DFT results

compound	symmetry	theory	ΔEf [eV per atom]	experiment
cubic BaTiO3	Pm-3m, no. 221	B3LYP	-3.4	BaTiO3 (P4mm): formation enthalpy -1659.8 kJ/mol (298 K)